Calculated properties

Formula & Symmetry & Theory & Result \\
\hline
ScTi3N4 & Pm-3m & PET-OMAD-S (machine-learned potential) & G$_H$ 180.1 GPa; E$_{Hill}$ 433.7 GPa; frequency of the highest optical mode at Γ in the computed cell 652.5 cm^-1; enthalpy of mixing ΔH$_{mix}$ from the Fm$\bar{3}$m end members TiN and ScN 15.60 meV/atom; VRH Poisson's ratio 0.204; longitudinal sound speed in the polycrystalline material 9.598 km/s \\
hexagonal GaAlBa & P$\bar{6}$m2, #187 & PET-OMAD-S (machine-learned potential) & G$_H$ 22.19 GPa; E$_{Hill}$ 54.90 GPa; C11 73.04 GPa; C12 24.32 GPa; C13 19.18 GPa; C33 49.11 GPa \\